| Formula | Space group | Theory | Orientationally averaged effective hole mass (harmonic average) [m_0] |
|---|---|---|---|
| Cs2SCl4Br2 | I4/mmm, no. 139 | r2SCAN+D3(BJ)-ATM | 1.995 |